Computed values

1. C3Ti2Zr2 in C2/m, monoclinic: SevenNet-l3i5 (machine-learned potential) formation energy -0.86 eV per atom
2. (10-10)-oriented Ni3Sc2Si surface in P6_3/mmc, hexagonal, film thickness 12.8 Å: SOGGA density of states within about 0.2 eV of the Fermi level 0.755 states/eV per atom
3. Sr3Mg2Au3Sn in Amm2, (010) surface, 20.2 Å film: DFT-PBEsol work function 2.82 eV
4. IO6RbSr2 in R-3, rhombohedral, Te_I, 1 of 4 replaced: HLE17 calculated widest gap near the Fermi level 2.921 eV, calculated gap between filled and empty levels 0.155 eV
5. (110)-oriented AlTiZr2 surface in Fm-3m, cubic, film thickness 7.2 Å: r²SCAN+D3(BJ)-ATM magnetic moment 0.79 μB per atom
6. (100)-oriented Ag7Cu surface in Cmmm, orthorhombic, film thickness 15.5 Å: DFT-r2SCAN density of states within about 0.2 eV of the Fermi level 0.252 states/eV per atom
7. (010)-oriented CuNbSn surface in Pnma, orthorhombic, film thickness 3.9 Å: optB88-vdW work function 4.24 eV
8. La4CuZn in P4/mmm, (110) surface, 10.5 Å film: WC (remark: doubtful: it includes the strain energy of another functional's geometry) surface energy 0.98 J/m²
9. (10-10)-oriented AuIn2Pd surface in P-3m1, trigonal, film thickness 14.5 Å: BEEF-vdW density of states within about 0.2 eV of the Fermi level 0.411 states/eV per atom
10. BMg2Pt6 in Fm-3m, cubic: DFT-PBEsol density of states within about 0.4 eV of the Fermi level 0.479 states/eV per atom
11. (11-20)-oriented CuIn2NiPd surface in P3m1, trigonal, film thickness 8.6 Å: DFT-HSE06 work function 4.33 eV
12. W6PtNi in P4/mmm, neutral Ni-on-Pt antisite, 32-atom cell: DFT-HSE06 density of states within about 0.4 eV of the Fermi level 0.625 states/eV per atom
13. MnFeNi2 in Pmmm, (110) surface, 4.0 Å film: DFT-PBEsol (remark: not the ground state; doubtful: the cells may differ in a second way, such as a distortion that only some of them made, so their differences needn't come from the stated change) surface energy 2.37 J/m²
14. Ni3Si in Pm-3m, Re substituting for Si, 25% Re: LAK density of states within about 0.4 eV of the Fermi level 0.820 states/eV per atom
15. (11-20)-oriented C2PSnTi4 surface in P-6m2, hexagonal, film thickness 6.3 Å: DFT (LDA) density of states within about 0.2 eV of the Fermi level 0.706 states/eV per atom
16. CdMgO6Zn4 in Pm, monoclinic, V_O^{0} (site 6 of 6), 24-atom host supercell: mBEEF calculated widest gap near the Fermi level 1.603 eV, calculated gap between filled and empty levels 1.603 eV
17. VNi3Se4 in P-43m, Ta substituting for V, 1 in 4: DFT-r2SCAN substitution energy 0.22 eV
18. Ga2Nb2Ti, (100)-oriented film, thickness t ≈ 14 Å (ordered-cell indices), Al substitution at the outermost Ga sites: DFT-r2SCAN density of states within about 0.2 eV of the Fermi level 0.568 states/eV per atom, spin polarisation near the Fermi level -1.55 %, largest spin moment on one atom 0.656 μB
19. (110)-oriented CN2Nb2Ti surface in I4/mmm, tetragonal, film thickness 4.3 Å: DFT-HSE06 (remark: doubtful) density of states within about 0.2 eV of the Fermi level 0.370 states/eV per atom
20. Mg5Se4Te in I-4m2, tetragonal: MS0 electron effective mass 0.24 electron masses
21. Al2LaSiZn in I4mm, tetragonal, La_Al^{0}, 25-atom host supercell: DFT-r2SCAN density of states within about 0.4 eV of the Fermi level 0.441 states/eV per atom
22. La2Pt2Ge3 in P21/m, As substituting for Ge (3-fold site), 1 in 12: DFT-HSE06 density of states within about 0.4 eV of the Fermi level 0.293 states/eV per atom
23. Co2Ag2Cu3 in Cm, Pb substituting for Ag (next to 4 Ag, 5 Co and 3 Cu), 1 in 10: DFT-PBEsol density of states within about 0.4 eV of the Fermi level 0.724 states/eV per atom, spin polarisation near the Fermi level -55.28 %, net spin moment of the cell 15.13 μB, largest spin moment on one atom 1.642 μB
24. CuSiSr2 in R3m, rhombohedral, Na_Sr (site 2 of 2), 1 of 26 replaced: DFT-PBEsol substitution energy 0.87 eV